DFT results

Crystal, Symmetry, System, Method, Result
Tl₃Zn₃Nd₂, Pmmm, -1.6% (010) biaxial strain, PBE, d_max from Zn to its first coordination shell 3.372 Å; strain component in the direction normal to (010) 1.540 %
ZnNaO₄, P2/m, +1.5% axial strain in the [010] direction, PBEsol, d_max from Zn to its first coordination shell 2.099 Å; ⟨ε_⊥⟩ -0.455 %
orthorhombic ZnGeN2, Pna21, -2.4% biaxial strain in the (001) plane, PBE, d_max from Zn to its first coordination shell 2.051 Å; strain component in the direction normal to (001) 1.129 %
orthorhombic ZnSb, Pbca, +1% uniaxial strain along [100], r2SCAN, d_max from Zn to its first coordination shell 2.883 Å; ⟨ε_⊥⟩ -0.249 %
FeZn13, C2/m, +0.8% biaxial strain in the (001) plane, PBEsol, d_max from Zn to its first coordination shell 3.088 Å; strain component in the direction normal to (001) -0.624 %
Cd4Zn4STe7, Cm, +1% biaxial strain in the (100) plane, PBE, d_max from Zn to its first coordination shell 2.752 Å; strain component in the direction normal to (100) -1.027 %
Zn₉Cd, Amm2, -, r2SCAN, d_max from Zn to its first coordination shell 3.140 Å
ZnMg₅O₆, Cmmm, -0.5% (001) biaxial strain, PBEsol, d_max from Zn to its first coordination shell 2.129 Å; strain component in the direction normal to (001) 0.357 %